DFT results

pyrite-type OsS2 (001), film 8.5 angstroms in thickness by GGA-PBE -> average nearest-neighbour interatomic distance 2.264 Å, slab thickness between the outermost nuclei 6.920 Å, shortest interatomic distance 2.220 Å
TiTaW2 in Cmm2 by SevenNet-0 (machine-learned potential) -> formation energy from the elements -0.12 eV atom⁻¹
ordered W0.5Mo0.5Te2 in Cm by BLYP (remark: doubtful: it includes the strain energy of another functional's geometry) -> formation energy from the elements 0.02 eV atom⁻¹
TaTiGe2Si2 in C2 by PET-OMAD-S (machine-learned potential) -> polycrystalline shear modulus in the Voigt-Reuss-Hill approximation 107.3 GPa, isotropic Young's modulus in the Voigt–Reuss–Hill (VRH) scheme 259.4 GPa, Hill-averaged Poisson ratio 0.209, polycrystalline longitudinal elastic wave velocity vl 6.032 km s⁻¹, transverse wave speed cT in a polycrystalline solid 3.658 km s⁻¹, Debye characteristic temperature from elastic data 489.6 K
NiCuAl2 in Imm2, (100) surface, 8.2 Å film by GGA-PBE (remark: doubtful: it includes the strain energy of another functional's geometry) -> surface formation energy 1.45 J/m²
Pt3Te2 in I4/mmm, 2D form, number of layers: 4 by PBE+D3(BJ) -> average nearest-neighbour interatomic distance 2.647 Å, vertical distance between the top and bottom atoms 29.82 Å, mean interlayer spacing ⟨d⟩ 8.212 Å
ordered Hf0.5Zr0.5C in R-3m, +1% biaxial strain in the (0001) plane ({111} of the parent cubic lattice) by DFT-LDA -> density of states within about 0.4 eV of the Fermi energy 0.160 states/eV per atom
WRe3B8 in Cm, neutral Re vacancy (site 2 of 2), 24-atom cell by SCAN -> density of states within about 0.4 eV of the Fermi energy 0.260 states/eV per atom
Ti2CaSrO6 in I-42m, neutral O-site vacancy (V_O) (site 2 of 2), periodic cell with 40 atoms by GGA-PBE (remark: doubtful: the moment doesn't fit the electron count, so bands are partly filled on this k-mesh) -> total spin moment per cell 0.529 μB, largest atomic spin magnetic moment 0.044 μB
NbTaNa2O6 in C2 by GGA-PBE -> theoretical density 4.937 g/cc, average nearest-neighbour interatomic distance 2.052 Å, length of lattice vector a 5.207 Å, unit-cell parameter b 9.726 Å, c 5.638 Å, conventional unit-cell parameter β 101.6 deg
WTe2, 2D form, in-plane strain εxx = εyy = -0.75% by WC -> ionization energy 4.57 eV
InSc5N6 in P2/m, C-for-N substitution (C_N) (site 3 of 4), on 1 of 12 sublattice sites by GGA-PBEsol -> calculated highest occupied to lowest unoccupied eigenvalue gap 0.000 eV
TaCs2Cl6 (111) in Fm-3m, film 6.1 angstroms in thickness by r²SCAN -> calculated Eg 0.00 eV
spinel GeSi2N4 by GGA-PBEsol -> static εr 12.5
CuPd3 in I4/mmm by GGA-PBEsol (remark: doubtful) -> density of states within about 0.4 eV of the Fermi energy 1.047 states/eV per atom
α-ZrNI in Pmmn, sheet, 2 layers by PBE+D3(BJ) -> ionization energy 5.80 eV